When an isolated slab with 2 metal-atom layers built from bulk ferroelectric Pca21 HfO2 in the (100) orientation (polar axis: c, adsorbed H2O: 2 per face, cell area: 25 Å²) is calculated with r²SCAN+rVV10 (remark: not checked against measurements), the average M–OH bond length for surface OH coordinated to 2 cations is 2.19 Å, the average q_Bader of surface OH bound to 2 cations is -0.70 e, the mean H2O–cation bond distance for surface H2O with 1 cation neighbour is 2.30 Å and the average Bader charge per surface H2O with 1 cation neighbor is 0.02 e.